alpha-cristobalite SiO₂ (101) surface carrying 4.9 × 10¹⁴ single silanols/cm², band of the symmetric N-C stretch of CH3 bonded to N (mixed with the N-N stretch of NH bonded to Hf and N; one mode per cell) at the reacting site after the step O-HfCl3* + Me2NNH2 → O-HfCl2(NHNMe2)* + HCl (earlier: HfCl4 binds at O-H and loses Cl as HCl), 1.6 nm² cell
functional: r2SCAN+rVV10
remark: the product may have lower forms
average interatomic distance in the bonds that stretch: 1.469 Å
longitudinal Cartesian force constant between the bonded atoms: 17.7 eV/Å²
fraction of the band's vibrational character from the assigned motion: 54 %